Computed values

r2SCAN predicts that orthorhombic Pt2Ca3As3 (Cmcm) has an imaginary part of the dielectric constant due to interband transitions at 0.5 eV of 15, an imaginary part of the dielectric constant due to interband transitions at 0.75 eV of 15, an imaginary part of the dielectric constant due to interband transitions at 1 eV of 9.9, an imaginary part of the dielectric constant due to interband transitions at 1.25 eV of 9.3, an imaginary part of the dielectric constant due to interband transitions at 1.5 eV of 13 and an imaginary part of the dielectric constant due to interband transitions at 2 eV of 14.
r2SCAN gives Mg3RhCu2 (P4/mmm) an imaginary part of the dielectric constant due to interband transitions at 3 eV of 8.1 and an imaginary part of the dielectric constant due to interband transitions at 5 eV of 4.5.